DFT results

MgTa2O4 (Pnnm) / r²SCAN / formation energy per atom: -2.72 eV per atom
SrCoGe2O6 (C2/c), (13-1) surface / r²SCAN (remark: perhaps lowered by a distortion) / surface energy per unit area: 0.83 J/m2
BiIn3S4 (Cc) / G0W0 from r²SCAN (with r²SCAN's spin-orbit coupling added) / calculated direct bandgap Eg,dir (G0W0 with SOC): 1.21 eV / smallest vertical gap minus band gap by single-shot GW including spin-orbit effects: 0.02 eV
Cs8Cd7In8MoF48 (Cm) / r²SCAN / cell volume per atom: 18.1 Å³ per atom
HgC4N2H4Br2 (C2/m) / r²SCAN+D4 / volumetric mass density: 3.92 g/cm³ / energy relative to competing phases: 248 meV/atom
CuAsSe (Pnma) / HSE / calculated energy gap: 0.15 eV
SiS2 (P2_1/c), (100) slab / r²SCAN+rVV10 / valence band maximum below the vacuum level: 6.79 eV
CaZn2Al2 (I4/mmm), (110) surface / r²SCAN / surface energy per unit area: 1.14 J/m2
ordered MnSb0.25As0.75 (P-6m2) / r²SCAN / max. atomic moment: 3.79 Bohr magnetons / spontaneous magnetization: 1.17 T / unsigned degree of spin polarisation at EF: 7 % / magnetic energy difference ΔE = E_other − EFM (lowest-energy other order): 40 meV per magnetic atom
Ca3TaO6 (R-3) / HSE / formation energy per atom: -2.83 eV per atom
Ti3Nb2MoB4 (Amm2), (122) slab / the study of adsorption in HSE06 (starting from r²SCAN's structures) / CO adsorption energy (HSE06): -2.898 eV
Y2Si2O7 (P2_1/m) / r²SCAN / formation energy per atom: -3.50 eV per atom
Li4Hf3S8 (R-3m) / r²SCAN+rVV10 / calculated energy gap: 1.58 eV
Cd3SeS2 (Fdd2) / r²SCAN / K0: 57 GPa
Ta2Rh5Ga (Pbam) / r²SCAN / cell volume per atom: 14.5 Å³ per atom
Zn3V2TeO10 (P2_1/c) / r²SCAN / K0: 70 GPa
Aurivillius-phase SrBi2Ta2O9 (Cmc21) / the study of doping limits (r²SCAN, against HSE06's band edges) / n-type doping limit (E_CBM − EF): 0.63 eV / p-type doping limit above the VBM: 1.39 eV
Pr3Si2 (P4/mbm), (001) slab / r²SCAN / surface energy per unit area: 1.11 J/m2
TlV3O8 (P2_1/m) / G0W0 from r²SCAN (with r²SCAN's spin-orbit coupling added) / calculated direct bandgap Eg,dir (G0W0 with SOC): 3.46 eV / smallest vertical gap minus band gap by single-shot GW including spin-orbit effects: 0.02 eV
SrYNi2P2 (P63/mmc) / r²SCAN / magnetic moment per atom: 0.00 μ_B/atom
kappa-phase Zr9Mo4B, (10-10) slab / r²SCAN (remark: on the first side of (10−10), N next to Zr, H to Mo and Zr) / r²SCAN co-adsorption energy of adjacent NH3 fragments: -2.38 eV
BaZnP2O7 (P-1) / r²SCAN+U, scaled to measurement / Mn²⁺ luminescence energy from r2SCAN+U: 1.80 eV
LaPO (P2_1/m), (10-1) slab / r²SCAN / surface energy per unit area: 0.78 J/m2
Y2MoO6 (P2_12_12_1) / r²SCAN, quasi-harmonic to first order / r²SCAN orientation-averaged coefficient of linear thermal expansion at room temperature: 9.0 ×10⁻⁶ K⁻¹ / r²SCAN mean coefficient of linear thermal expansion (CLTE) between 300 and 1000 K: 10.2 ×10⁻⁶ K⁻¹ / Grüneisen γ (300 K, r²SCAN): 1.45 / r2SCAN thermal pressure coefficient at room temperature: 3.54 MPa/K